Simulation summary

r²SCAN predicts that a (1 0 -4)-oriented surface of beta-calcium pentafluoroaluminate (terminated by 2 F over CaAlF) has an energy of filled surface states above the top of the valence band of 0.12 eV, an energy of the lowest unoccupied surface state below the CBM of 0.39 eV and a mean tensile surface stress (τ_11 + τ_22)/2 of 0.2 N/m.